Computed values

Compound  Space group  Case  Method  Result
RhCuPt$_{3}$  I4mm, No. 107  -  PET-OMat-S (machine-learned potential)  min. optical phonon freq. at Γ (imag. as negative) 93.57 cm-1
Hf5Ga6  Cmmm  -  PET-MAD-S 1.6 (machine-learned potential)  min. optical phonon freq. at Γ (imag. as negative) 51.30 cm-1
ScSeCl  Pmmn, No. 59  -  optPBE-vdW  min. optical phonon freq. at Γ (imag. as negative) 83.11 cm-1
Cs3KO8  C2  -  PBEsol  min. optical phonon freq. at Γ (imag. as negative) 50.98 cm-1
PuCl3  P63/mmc  -  PBEsol  min. optical phonon freq. at Γ (imag. as negative) 36.34 cm-1
CdZn3S3Se  P3m1  -  Stillinger-Weber (force field)  min. optical phonon freq. at Γ (imag. as negative) 57.81 cm-1
AcAgSO6  P312  -  PBEsol  min. optical phonon freq. at Γ (imag. as negative) -165.5 cm-1; reflectance (589 nm) 33.55 %; index of refraction n for 589 nm light 0.943; 589 nm extinction coefficient 1.379; index of refraction n for 193 nm light 2.106; 193 nm extinction coefficient 0.436
UV$_{2}$  Fd$\bar{3}$m, No. 227  ε_[001] = +1.5%, uniaxial  PBEsol  min. optical phonon freq. at Γ (imag. as negative) 92.01 cm-1
sodium lanthanum titanate (NaLaTi$_{2}$O$_{6}$)  R3, No. 146  -  SevenNet-0+D3(BJ) (machine-learned potential)  min. optical phonon freq. at Γ (imag. as negative) 23.15 cm-1
CoPt$_{2}$Cu$_{3}$  Pmmm, No. 47  -  r2SCAN  min. optical phonon freq. at Γ (imag. as negative) 58.09 cm-1
Re$_{3}$Ge  Pm$\bar{3}$n, No. 223  -  PBEsol  min. optical phonon freq. at Γ (imag. as negative) -64.48 cm-1
Zr$_{2}$CrHf$_{2}$Mn  Cmcm, No. 63  -  r2SCAN  min. optical phonon freq. at Γ (imag. as negative) -106.2 cm-1